Calculated properties

At the a tunnelling model on HSE06+SOC level, C_Ge at the a-Ti0.50(Si,Ge)0.50/Si0.5Ge0.5 contact (plane 2, site 5, 3 Ge + 1 Si neighbours, wide sample 9) shows a log10 of the specific contact resistance in Ω cm² of -8.51. At the DFT-HSE06 level, the O–Si⁴⁺–O migration pathway of Ge around site 18 at the SiO2/Si(001) interface (model A, Si–O–Si = 144° and 154°, strain ε = +0.7%) shows an E_f (relative to the atom in c-Si) of 2.83 eV and a migration barrier height ΔEm of 1.52 eV.